Calculated properties

1. amorphous phase of InGaZnO$_4$ (3 K/ps quench), In atom (bonded to 5 O and 1 H; to 6 O without the defect; 2.37 Å from the defect) at interstitial H (charge -1; as H on metal; nearest metals Zn at 1.8 Å, In at 2.0 Å, In at 2.4 Å, Ga at 2.7 Å and Ga at 2.7 Å): HSE06 on r2SCAN geometries (remark: such values missed their lab check, which had only other elements; a learned potential made the glass; usually not the lowest form at this charge) quadrupole coupling C_Q of ¹¹⁵In 253 MHz
2. amorphous In-Ga-Zn oxide (In:Ga:Zn = 1:4:1), In atom (with a share of the trapped electrons; neighbours O at 2.11, 2.23, 2.27 and 2.46 Å; nearest metal Ga at 2.66 Å; 4.24 Å from the defect) at interstitial H (charge -1; as a hydroxyl; nearest metals Ga at 2.4 Å, Ga at 2.5 Å, Ga at 2.9 Å, In at 3.1 Å and Ga at 3.3 Å): r2SCAN meta-GGA (remark: such values missed their lab check, which had only other elements; a learned potential made the glass; metals trap two of the electrons, and in HSE06 such forms are almost never as stable as charge +1) quadrupole coupling C_Q of ¹¹⁵In -432 MHz, field-gradient asymmetry η 0.17
3. amorphous In-Ga-Zn-O (In:Ga:Zn = 10:1:1), In atom (neighbours O at 2.05, 2.15, 2.16 and 2.18 Å; H at 1.84 Å; nearest metal In at 3.21 Å; 1.84 Å from the defect) at interstitial H (charge -1; as H on metal; nearest metals In at 1.8 Å, In at 1.9 Å, Ga at 3.1 Å, Ga at 3.3 Å and In at 3.3 Å): LAK on r2SCAN geometries (remark: such values missed their lab check, which had only other elements; a learned potential made the glass; usually not the lowest form at this charge; includes a lasting rearrangement of the glass) quadrupole coupling C_Q of ¹¹⁵In 207 MHz, field-gradient asymmetry η 0.80
4. amorphous In2O3, In atom (bonded to 6 O at 2.07 to 2.42 Å), defect-free, quenched sample 4: HSE06 on r2SCAN geometries (remark: such values missed their lab check, which had only other elements; a learned potential made the glass) quadrupole coupling C_Q of ¹¹⁵In 145 MHz
5. a-In-Ga-O (cation ratio In:Ga = 3:1), In atom (bonded to 6 O at 2.11 to 2.61 Å), non-defective cell, melt-quench realization 4: HSE06 on r2SCAN geometries (remark: such values missed their lab check, which had only other elements; a learned potential made the glass) quadrupole coupling C_Q of ¹¹⁵In 277 MHz
6. amorphous In-Ga-Zn-O (In:Ga:Zn = 3:1:2), In atom (bonded to 5 O at 2.08 to 2.32 Å), non-defective cell, melt-quench realization 2: LAK on r2SCAN geometries (remark: such values missed their lab check, which had only other elements; a learned potential made the glass) quadrupole coupling C_Q of ¹¹⁵In 389 MHz
7. amorphous In-Ga-Zn oxide (In:Ga:Zn = 2:1:3), In atom (bonded to 6 O; 3.78 Å from the defect) at interstitial H (charge +1; as a hydroxyl; nearest metals Ga at 2.4 Å, In at 2.6 Å, In at 2.7 Å, In at 2.8 Å and In at 3.1 Å): HSE06 on r2SCAN geometries (remark: such values missed their lab check, which had only other elements; a learned potential made the glass) quadrupole coupling C_Q of ¹¹⁵In -234 MHz
8. amorphous In-Ga-Zn oxide (In:Ga:Zn = 5:1:3), In atom (bonded to 6 O at 2.11 to 2.34 Å), defect-free, quenched sample 4: r2SCAN meta-GGA (remark: such values missed their lab check, which had only other elements; a learned potential made the glass) quadrupole coupling C_Q of ¹¹⁵In -181 MHz, field-gradient asymmetry η 0.12
9. amorphous In-Ga-Zn-O (In:Ga:Zn = 2:1:1), In atom (bonded to 5 O; 3.97 Å from the defect) at an O vacancy (charge 0; the missing O was bonded to 1 In, 1 Ga and 1 Zn; nearest metals Ga at 1.5 Å, In at 1.7 Å, Zn at 2.0 Å, Ga at 3.1 Å and Zn at 3.5 Å): LAK on r2SCAN geometries (remark: such values missed their lab check, which had only other elements; a learned potential made the glass) quadrupole coupling C_Q of ¹¹⁵In 179 MHz